Formula & Symmetry & Case & Theory & Remark & Result \\
\hline
a-InZnO (In:Zn = 1:2) & - & O atom (bonded to 2 In and 2 Zn at 2.00 to 2.26 Å), defect-free, melt-quenched sample 2 & r2SCAN & such values missed their lab check; a learned potential made the glass & ¹⁷O C_Q 2.84 MHz; ηQ 0.26 \\
reaction Mo(s) + O2(g) → MoO2(s) & - & - & RPBE//rev-vdW-DF2 & not checked against measurements & ΔEel for the reaction -5.19 eV; thermodynamic driving force as ΔG of reaction at 200 °C, each gas at 1 bar -4.23 eV; thermodynamic driving force as ΔG of reaction at 300 °C, each gas at 1 bar -4.04 eV; thermodynamic driving force as ΔG of reaction at 400 °C, each gas at 1 bar -3.86 eV \\
5-atom Ru cluster on TiN(111) terminated by a complete NH layer at the positions of the next N layer & - & lowest-energy 2D structure, lying flat & r2SCAN+rVV10 & an idealized termination & closest Ru···Ru contact within the cluster 2.25 Å; shortest distance to a surface N atom 2.00 Å; net Bader charge of the cluster 1.56 e; Hirshfeld-partitioned net spin moment on the supported cluster 1.8 μB; cluster–substrate binding energy excluding the relaxation of the detached cluster (positive = bound) 5.16 eV \\
bare W(110) surface & - & reaction Mo(PhEt)2 → C16H19Mo* + H* (by C-H scission; Mo(PhEt)2 = bis(ethylbenzene)molybdenum) at a full inhibitor layer of pyridine (bound by pyridine → C5H4N* + ½ H2; 4.7 per nm²), supercell area of 1.48 nm² & r2SCAN+rVV10 & not checked against measurements; the inhibitors move aside, over an unknown barrier & activation energy from the adsorbed state 2.10 eV \\
amorphous indium gallium zinc oxide with an atomic ratio of In:Ga:Zn = 2:3:1 & - & O atom (bonded to 2 In, 1 Ga and 1 Zn at 1.98 to 2.27 Å), defect-free, melt-quenched sample 2 & r2SCAN & such values missed their lab check; a learned potential made the glass & ¹⁷O C_Q 2.12 MHz; ηQ 0.60 \\
gaseous Mg(tBu)Cl & - & name: (tert-butyl)chloromagnesium & B2GP-PLYP-D3(BJ)//ωB97X-D3(BJ) & not checked against measurements & vertical IE 8.39 eV; adiabatic ionization energy 7.65 eV; EA (vertical) 0.06 eV; adiabatic electron affinity EA_ad 0.67 eV; vertical detachment energy (VDE) of the anion 1.22 eV \\
monoclinic ZrHfO₄ & No. 7 & lanthanum-on-hafnium substitution next to hydrogen at an interstitial site, orthorhombic (polar), alternately stacked (001) planes of Hf and Zr, defect charge 0, C1 point symmetry & RPBE at r2SCAN's lattice & - & H-O bond distance at the defect site 0.979 Å; d(H···O) from the defect H to the closest acceptor it faces 1.902 Å \\
O vacancy with added NH near the a-Al₂O₃/a-InGaZnO₄ interface & - & depth in a-Al₂O₃ = 0.4 Å, relative to interface 2 & HSE06 & one site in one model; the passivant doesn't stay bonded at the defect & net spin polarization N↑ − N↓ in charge state +1 1 μB; largest local magnetic moment by Hirshfeld analysis, on N, charge state +1 0.66 μB \\
P-doped 2H-WS₂ (P63/mmc, 6.25% of S sites substituted, 2.3×10²¹ cm⁻³) & - & periodically doped bulk layered solid, neutral dopants, cell held at the pristine r2SCAN+rVV10 size and shape, no spin-orbit interaction & HSE06 on r2SCAN+rVV10 geometries & not checked against measurements & VBM energy of the doped crystal relative to the pristine VBM, after alignment at the host cores 0.379 eV; Bloch character retained by the valence band edge 87 %; fraction of the valence band edge state on phosphorus 11 %; CBM energy of the doped crystal relative to the pristine CBM, after alignment at the host cores 0.075 eV; unfolded spectral weight of the conduction band minimum 96 %; CBM weight on P 0.8 % \\
Si-N bond scission by aqueous HF in Si(NHSiH₃)₂(NH₂)-NHSiH₃ (a model cluster for Si3N4) & - & 3 extra explicit H2O, [etchant] = 1 M, associative pathway & LC-ωPBE-D3(BJ)/SMD//B3LYP-D4 & this method missed its lab check & Gibbs free energy of the product complex relative to the separated reactants at 25 °C -66.6 kJ/mol \\
a-GaZnO (Ga:Zn = 2:1) & - & O atom (bonded to 2 Ga and 2 Zn; to 2 Ga and 1 Zn without the defect; 2.89 Å from the defect) at an O vacancy (charge +2; the missing O was bonded to 2 Ga and 2 Zn; nearest metals Ga at 1.8 Å, Zn at 2.3 Å, Zn at 2.6 Å, Ga at 2.6 Å and Zn at 3.0 Å) & r2SCAN & such values missed their lab check; a learned potential made the glass; includes a lasting rearrangement of the glass & ¹⁷O C_Q 3.56 MHz; ηQ 0.78 \\
the aqueous equilibrium [Ni(C6H4O2)(H2O)4] ⇌ [Ni(C6H4O2)(OH)(H2O)3]⁻ + H⁺ & - & ligand, in any protonation state: catecholate & ωB97M-V/SMD//B3LYP-D4 with no outer waters and a literature proton hydration energy & this method missed its lab check; the method's mean absolute error on like measurements is 4.1 log units; a structure keeps a stray imaginary mode & pKa (25 °C) 13.8; standard Gibbs free energy change for the reaction at 25 °C 78.7 kJ/mol \\
N_O defect in a-In-Ga-O (In/Ga = 1/2) & - & at an O site with original Ga–O bond lengths of 1.88, 1.91 and 1.95 Å, EF at the CBM, referenced to ½N₂ and ½O₂ & HISS & a learned potential made the glass; not checked against measurements, and a related check on crystals missed; one site in one model & formation energy in charge state +1 6.27 eV; formation energy in charge state -1 3.08 eV \\
GaAs (110) surface, otherwise clean & - & reaction CH3* + H* → CH4(g) (recombinative desorption) at two bonded surface atoms (Ga-CH3 and As-H), surface supercell of 1.35 nm² & RPBE//r2SCAN+rVV10 & r2SCAN+rVV10 missed its lab check on barriers; a higher saddle may lie on the way & activation energy 1.48 eV; reverse barrier height with respect to the products in their adsorbed state 2.03 eV \\
gaseous WH5 & - & - & ωB97M-V//PBE0-D3(BJ) & - & ground-state spin multiplicity 2 \\
gas-phase reaction Zr(nPr)4 → Zr(nPr)3 + nPr & - & - & PBE0-D3(BJ) & - & R(Zr-C_LG) in the reactant, LG = leaving group 2.227 Å; Σ(Wiberg-Mayer bond orders) to the leaving ligand 0.86; relaxed force constant of the cleaved bond, before cleavage 169 N/m; net Bader charge on the leaving group in the reactant -0.55 e; electronic bond dissociation energy without fragment relaxation 343 kJ/mol \\
monoclinic (P21/c) HfO₂ with V on 12.5% of cation sites and N on 6.25% of anion sites & - & cell and ions relaxed to zero stress, single Hf₂₈V₄O₆₀N₄ SQS cell & HSE06 on r2SCAN+rVV10 geometries & not checked against measurements & HOMO offset relative to the polar orthorhombic Pca2_1 phase, with levels aligned at the anions 0.05 eV; conduction-band-minimum shift from the polar Pca21 phase's value, anion-aligned -0.19 eV \\
the aqueous cleavage of the B-N bond of B(OH)2-NHBH2 (a cluster model of boron nitride) by HF & - & 3 further explicit waters, etchant at 1 mol/L, associative path & DLPNO-CCSD(T)/CBS//B3LYP-D4 plus ωB97M-V/SMD solvation & this method missed its lab check & Gibbs free energy barrier at 25 °C (largest rise from the reactants or any preceding minimum) 73.9 kJ/mol; common logarithm of the transition-state theory (TST) rate per bond per second in 1 molar etchant at 25 °C -0.2 \\
CF₃CO(ads) → CF₃(ads) + CO(ads) on I-covered Rh(111), initial I coverage 4.0 atoms nm⁻² & - & A = 1.01 nm² & harmonic transition-state theory on RPBE//rev-vdW-DF2 & - & lg(k_fwd/s⁻¹) at 200 °C -2.8; lg(k_fwd/s⁻¹) at 300 °C 0.1; lg(k_fwd/s⁻¹) at 400 °C 2.1; log10 kb (s⁻¹ per site, unit coverages) at 300 °C -8.0 \\
initially bare Al(111), after adsorbing 3.6 O per nm² & - & removal of one surface atom as AlO(g), 0.83 nm² cell & RPBE//r2SCAN+rVV10 & not checked against measurements; an upper bound & removal energy of the most easily removed site found, with surface species providing any ligands 5.35 eV \\
a free-standing (001) film of 6 cation layers cut from polar orthorhombic (Pca21) HfO2 & - & polar axis c, with 1 × (O replaced by N on the positive face and O replaced by F on the negative face) per 26 Å² cell & r2SCAN+rVV10 & not checked against measurements & ECoN in cation layer 1 (numbered from the positive face of the polarization) 4.8; ECoN in cation layer 2 (numbered from the positive face of the polarization) 6.7; ECoN in cation layer 3 (numbered from the positive face of the polarization) 6.7; ECoN in cation layer 4 (numbered from the positive face of the polarization) 6.8; ECoN in cation layer 5 (numbered from the positive face of the polarization) 6.7; ECoN in cation layer 6 (numbered from the positive face of the polarization) 5.8 \\
methylated amorphous SiO2 (a model of SiOCH), with 2.8 Si-CH3 and 1.4 OH per nm² & - & reaction [C4H11O3Si]* + Ru(tmm)(CO)3 → [C4H11O3Si]Ru(tmm)(CO)2* + CO (Ru(tmm)(CO)3 = tricarbonyl(trimethylenemethane)ruthenium) at a full inhibitor layer of butyltrihydroxysilane (bound by Si(nBu)(OH)3 → SiC4H11O3* + H*; 2.8 per nm²), less one molecule per cell,, 1.45 nm² cell & r2SCAN+rVV10 & not checked against measurements; an unconfirmed saddle; one patch of a glass that a learned potential made; the slab may have a lower form & apparent activation energy relative to the separated reactants 1.22 eV; activation energy from the adsorbed state 2.03 eV \\
substitutional Sb atom in the top layer of Pt(111) & - & - & r2SCAN+rVV10 on rescaled rev-vdW-DF2 geometries & the same calculation in rev-vdW-DF2 missed its lab check on pure metals & Sb-on-Pt defect formation energy E_f (chemical potentials: gas-phase SbH₃ − 3/2 H₂ for Sb, elemental solid for Pt) -3.31 eV; E_seg (vs. equivalent site 4.6 Å deep, negative when this site is preferred) -1.17 eV \\
Sc(C₂H₅)Br₂(a) → Sc(C₂H₄)Br₂(a) + H(a) on Al₃Sc(111)-Al/Sc & - & - & harmonic transition-state theory on rev-vdW-DF2 & this method missed its lab check on barriers; the barrier may be too low, as DFT didn't follow the whole path & lg(k_fwd/s⁻¹) at 200 °C 6.0; lg(k_fwd/s⁻¹) at 300 °C 7.2; lg(k_fwd/s⁻¹) at 400 °C 8.1; log10 kb (s⁻¹ per site, unit coverages) at 300 °C 7.7 \\